Calculated properties

[r²SCAN] antipolar Pbca phase of HfO₂ with Ca substituted on 3.12% of the cation sites and 1.56% of the O sites vacant for charge compensation, epitaxially strained to the (001) plane of the polar phase at -2% biaxial strain, in its own lowest-energy orientation, single Hf₃₁CaO₆₃ SQS (remark: not checked against measurements): ΔE relative to the polar Pca2_1 film = -45.3 meV per formula unit
[PBEsol] Hf₀.₅Zr₀.₅O₂, tetragonal, S.G. P42/nmc, 6.25% of cation sites occupied by Ce, epitaxially strained to the (111) plane of the polar phase at -1% biaxial strain, in its own lowest-energy orientation, single Hf₁₅Zr₁₅Ce₂O₆₄ SQS (remark: the same calculation in r2SCAN+rVV10 missed its lab check): ΔE relative to the polar Pca2_1 film = 34.0 meV per formula unit
[r2SCAN+rVV10] t-phase ZrO₂ (P42/nmc) with 3.12% Mg (cation-site basis) and 1.56% compensating O vacancies (O-site basis), epitaxially strained to the (001) plane of the polar phase at -2% biaxial strain, in its own lowest-energy orientation, single Zr₃₁MgO₆₃ SQS (remark: this method missed its lab check): ΔE relative to the polar Pca2_1 film = 6.4 meV per formula unit
[HSE06 on r2SCAN+rVV10 geometries] orthorhombic antipolar ZrO₂ (space group No. 61, Pbca) containing germanium on 6.25% of its cation sites, epitaxially strained to the (111) plane of the polar phase at +1% biaxial strain, in its own lowest-energy orientation, single Zr₃₀Ge₂O₆₄ SQS (remark: not checked against measurements): ΔE relative to the polar Pca2_1 film = 45.6 meV per formula unit
[HSE06 on r2SCAN+rVV10 geometries] monoclinic ZrO₂, space group P21/c, doped with scandium (6.25% of cation sites) and containing 1.56% compensating oxygen vacancies, epitaxially strained to the (111) plane of the polar phase at +3% biaxial strain, in its own lowest-energy orientation, single Zr₃₀Sc₂O₆₃ SQS (remark: not checked against measurements; the polar phase is strongly distorted): ΔE relative to the polar Pca2_1 film = -40.0 meV per formula unit
[HSE06 on r2SCAN+rVV10 geometries] monoclinic (P21/c) ZrO2 with Y on 6.25% of the cation sites and Ta on 6.25% of the cation sites, clamped to the polar phase's (001) plane at +2% biaxial strain, in its own lowest orientation, one quasi-random Zr28Y2Ta2O64 cell (remark: not checked against measurements): ΔE relative to the polar Pca2_1 film = -92.3 meV per formula unit
[PBEsol] antipolar Pbca phase of Hf₀.₅Zr₀.₅O₂ with Gd substituted on 6.25% of the cation sites and 1.56% of the O sites vacant for charge compensation, epitaxially strained to the (111) plane of the polar phase at +2% biaxial strain, in its own lowest-energy orientation, single Hf₁₅Zr₁₅Gd₂O₆₃ SQS (remark: not checked against measurements): ΔE relative to the polar Pca2_1 film = -7.2 meV per formula unit
[r2SCAN+rVV10] orthorhombic Pca2₁ Hf₀.₅Zr₀.₅O₂, epitaxially strained to the (001) plane of the polar phase at +2% biaxial strain, in its own lowest-energy orientation, single Hf₁₆Zr₁₆O₆₄ SQS (remark: not checked against measurements): ΔE relative to the polar Pca2_1 film = -12.2 meV per formula unit
[r2SCAN+rVV10] ZrO₂ in the centrosymmetric, antipolar orthorhombic Pbca structure, pinned to the (001) surface mesh of the polar phase at -2% biaxial strain, own lowest-energy film orientation (remark: not checked against measurements): ΔE relative to the polar Pca2_1 film = -43.2 meV per formula unit
[r²SCAN] antipolar Pbca phase of HfO₂ with Sr substituted on 3.12% of the cation sites and 1.56% of the O sites vacant for charge compensation, epitaxially strained to the (111) plane of the polar phase at +2% biaxial strain, in its own lowest-energy orientation, single Hf₃₁SrO₆₃ SQS (remark: not checked against measurements): ΔE relative to the polar Pca2_1 film = -6.6 meV per formula unit
[PBEsol] tetragonal (P42/nmc) Hf0.5Zr0.5O2 with Ti on 6.25% of the cation sites, clamped to the polar phase's (111) plane at -1% biaxial strain, in its own lowest orientation, one quasi-random Hf15Zr15Ti2O64 cell (remark: the same calculation in r2SCAN+rVV10 missed its lab check; the tetragonal cell is distorted, and is tetragonal only on average): ΔE relative to the polar Pca2_1 film = 26.9 meV per formula unit
[LDA] HfO₂ in the centrosymmetric, antipolar orthorhombic Pbca structure, pinned to the (001) surface mesh of the polar phase at -2% biaxial strain, own lowest-energy film orientation (remark: not checked against measurements): ΔE relative to the polar Pca2_1 film = -49.6 meV per formula unit
[PBEsol] polar o-ZrO₂ co-doped on the cation sublattice with Y (6.25%) and Nb (6.25%), epitaxially strained to the (001) plane of the polar phase at -2% biaxial strain, in its own lowest-energy orientation, single Zr₂₈Y₂Nb₂O₆₄ SQS (remark: not checked against measurements): ΔE relative to the polar Pca2_1 film = -21.5 meV per formula unit
[HSE06 on r2SCAN+rVV10 geometries] t-phase ZrO₂ (P42/nmc) with 6.25% Al (cation-site basis) and 1.56% compensating O vacancies (O-site basis), epitaxially strained to the (111) plane of the polar phase at 0% biaxial strain, in its own lowest-energy orientation, single Zr₃₀Al₂O₆₃ SQS (remark: the same calculation in r2SCAN+rVV10 missed its lab check): ΔE relative to the polar Pca2_1 film = 6.1 meV per formula unit
[PBEsol] ZrO₂, tetragonal, S.G. P42/nmc, 6.25% of cation sites occupied by Ti, epitaxially strained to the (111) plane of the polar phase at -1% biaxial strain, in its own lowest-energy orientation, single Zr₃₀Ti₂O₆₄ SQS (remark: the same calculation in r2SCAN+rVV10 missed its lab check): ΔE relative to the polar Pca2_1 film = 13.9 meV per formula unit
[PBEsol] polar orthorhombic HfO₂ with Ce substituting for 6.25% of the cations, epitaxially strained to the (001) plane of the polar phase at -3% biaxial strain, in its own lowest-energy orientation, single Hf₃₀Ce₂O₆₄ SQS (remark: not checked against measurements): ΔE relative to the polar Pca2_1 film = -61.4 meV per formula unit
[PBEsol] antipolar Pbca phase of ZrO₂ with Y substituted on 6.25% of the cation sites and 1.56% of the O sites vacant for charge compensation, epitaxially strained to the (001) plane of the polar phase at 0% biaxial strain, in its own lowest-energy orientation, single Zr₃₀Y₂O₆₃ SQS (remark: not checked against measurements): ΔE relative to the polar Pca2_1 film = -5.1 meV per formula unit
[LDA] antipolar Pbca phase of ZrO₂ with Ba substituted on 3.12% of the cation sites and 1.56% of the O sites vacant for charge compensation, epitaxially strained to the (111) plane of the polar phase at +2% biaxial strain, in its own lowest-energy orientation, single Zr₃₁BaO₆₃ SQS (remark: not checked against measurements): ΔE relative to the polar Pca2_1 film = -0.9 meV per formula unit
[r2SCAN+rVV10] antipolar Pbca phase of Hf₀.₅Zr₀.₅O₂ with Mg substituted on 3.12% of the cation sites and 1.56% of the O sites vacant for charge compensation, epitaxially strained to the (001) plane of the polar phase at 0% biaxial strain, in its own lowest-energy orientation, single Zr₁₆Hf₁₅MgO₆₃ SQS (remark: not checked against measurements): ΔE relative to the polar Pca2_1 film = -12.0 meV per formula unit
[HSE06 on r2SCAN+rVV10 geometries] polar o-Hf₀.₅Zr₀.₅O₂ with 6.25% of the cations replaced by Ga and 1.56% of the O sites left vacant as compensation, epitaxially strained to the (001) plane of the polar phase at +1% biaxial strain, in its own lowest-energy orientation, single Hf₁₅Zr₁₅Ga₂O₆₃ SQS (remark: not checked against measurements): ΔE relative to the polar Pca2_1 film = -3.9 meV per formula unit
[LDA] orthorhombic antipolar ZrO₂ (space group No. 61, Pbca) containing cerium on 6.25% of its cation sites, epitaxially strained to the (111) plane of the polar phase at -2% biaxial strain, in its own lowest-energy orientation, single Zr₃₀Ce₂O₆₄ SQS (remark: not checked against measurements): ΔE relative to the polar Pca2_1 film = -10.2 meV per formula unit
[HSE06 on r2SCAN+rVV10 geometries] monoclinic ZrO₂, space group P21/c, doped with gadolinium (6.25% of cation sites) and containing 1.56% compensating oxygen vacancies, epitaxially strained to the (001) plane of the polar phase at +3% biaxial strain, in its own lowest-energy orientation, single Zr₃₀Gd₂O₆₃ SQS (remark: not checked against measurements): ΔE relative to the polar Pca2_1 film = -116.9 meV per formula unit
[r²SCAN] HfO₂, tetragonal, S.G. P42/nmc, 6.25% of cation sites occupied by Ti, epitaxially strained to the (111) plane of the polar phase at +1% biaxial strain, in its own lowest-energy orientation, single Hf₃₀Ti₂O₆₄ SQS (remark: the same calculation in r2SCAN+rVV10 missed its lab check; the tetragonal cell is distorted, and is tetragonal only on average): ΔE relative to the polar Pca2_1 film = 50.8 meV per formula unit
[r2SCAN+rVV10] t-phase Hf₀.₅Zr₀.₅O₂ (P42/nmc) with 6.25% Sc (cation-site basis) and 1.56% compensating O vacancies (O-site basis), epitaxially strained to the (001) plane of the polar phase at -1% biaxial strain, in its own lowest-energy orientation, single Hf₁₅Zr₁₅Sc₂O₆₃ SQS (remark: this method missed its lab check): ΔE relative to the polar Pca2_1 film = 33.3 meV per formula unit